First-principles data

[r²SCAN] tetragonal H₈MnSc in I-4, no spin: volume = 7.1 Å³ per atom